DFT results

PBE gives T2-MgAl₂C₂ a mass per unit volume of 2.93 g/cm³, an E_compound − E_competing phases of 3 meV atom⁻¹ and a cohesive energy (E_coh) of 4.88 eV atom⁻¹.
PBE predicts that Hf₃PtN (Pm3̄m) has a mass per unit volume of 14.71 g/cm³, an E_compound − E_competing phases of 109 meV atom⁻¹, a cohesive energy (E_coh) of 7.11 eV atom⁻¹ and a total density of states (TDOS) at EF of 0.29 per eV per atom.